Within DD-PBE0 on HSE06 geometries, interstitial In in zinc blende InP (charge +2, spin 1/2, about Td symmetry, nucleus: P with 4 In at 2.54 to 2.57 Å, 6.46 Å from the atom with the most spin, mean of 12 alike) (remark: the isotropic part lacks core polarization) is found to have a ³¹P isotropic hyperfine interaction a_iso of 15.4 MHz and a dipolar ³¹P hyperfine coupling T (A∥ = A_iso + 2T) of 3.86 MHz.

Within r²SCAN on HSE06 geometries, the complex formed by P replacing Si and C replacing O in α-quartz O2Si [P3221] (charge 0, spin 1/2, about C1 symmetry, nucleus: P with 3 O at 1.57 to 1.58 Å and 1 C at 1.64 Å, part of the defect, 1.64 Å from the atom with the most spin) (remark: the isotropic part lacks core polarization) is found to have a ³¹P isotropic hyperfine interaction a_iso of -105 MHz and a dipolar ³¹P hyperfine coupling T (A∥ = A_iso + 2T) of 14.6 MHz.

Within HSE06 hybrid DFT, a P-site vacancy in zinc blende GaP (charge +2, spin 1/2, about C3v symmetry, nucleus: P with 4 Ga at 2.35 to 2.36 Å, 5.77 Å from the atom with the most spin, mean of 3 alike) (remark: this charge is never the stable one; the isotropic part lacks core polarization) is found to have a ³¹P isotropic hyperfine interaction a_iso of 8.21 MHz and a dipolar ³¹P hyperfine coupling T (A∥ = A_iso + 2T) of 2.53 MHz.

The complex formed by P replacing C and N replacing C in 4H-CSi (4H polytype, charge +1, spin 1/2, on the hexagonal site of C and the hexagonal site of C, about C1 symmetry, nucleus: P with 4 Si at 2.15 to 2.20 Å, part of the defect, 2.2 Å from the atom with the most spin) was studied in DD-PBE0 on HSE06 geometries (remark: sensitive to the k-mesh; the isotropic part lacks core polarization), where its ³¹P isotropic hyperfine interaction a_iso equals 112 MHz and its dipolar ³¹P hyperfine coupling T (A∥ = A_iso + 2T) equals 3.29 MHz.

The complex formed by P replacing Si and P replacing Si in β-N4Si3 [P63/m] (charge -1, spin 1/2, about C1 symmetry, nucleus: P with 2 N at 1.73 to 1.76 Å, part of the defect and with the most spin) was studied in PBEsol on HSE06 geometries (remark: this charge is never the stable one; the isotropic part lacks core polarization; in a test radical the isotropic part was over 25% off the all-electron value), where its ³¹P isotropic hyperfine interaction a_iso equals 238 MHz and its dipolar ³¹P hyperfine coupling T (A∥ = A_iso + 2T) equals 237 MHz.